Computed values

crystal & symmetry & system & method & remark & electron effective mass [m_0] \\
\hline
SbSe2 & C2/m & +1% biaxial strain in the (001) plane & rVV10 & doubtful & 0.15 \\